Computed values

| Compound | System | Method | Remark | Result |
|---|---|---|---|---|
| bare CoSi2(111), ending in a Si-Co-Si trilayer | ordered monolayer of the thiol C18H38S (R-SH → RS* + ½ H2, R = octadecyl), 2-molecule cell, 3.28 molecules/nm² | rev-vdW-DF2 | this kind of calculation missed its lab check; such tilts were far too large | average tilt of the tails away from the perpendicular to the surface 55 deg |
| InMe3 adsorbed on Ge(111), with one H on each top Ge atom | adsorbed without dissociation, 0.80/nm² | rev-vdW-DF2//r2SCAN+rVV10 | not checked against measurements; at best metastable, as a reacted form is lower in r2SCAN+rVV10 | adsorption energy, defined as E(adsorbate/surface) − E(surface) − E(free adsorbate) -0.40 eV |